r²SCAN gives ZrPbSr2O6 (No. 14) a ΔE(VB1–VB2) of 0.00 eV.
r²SCAN predicts that GaCuIrNb (No. 216) has a ΔE(VB1–VB2) of 0.00 eV.